Simulation summary

Pd2PtB (C2/c); r²SCAN; energy of formation -0.3 eV per atom